Calculated properties

Crystal & Space group & Theory & Remark & Mixing energy relative to Ag$_2$O$_3$ and Au$_2$O$_3$ in the Fdd2 structure [meV per atom] \\
\hline
AgAu3O6 & P1 & LDA & doubtful: it includes the strain energy of another functional's geometry & -8.898 \\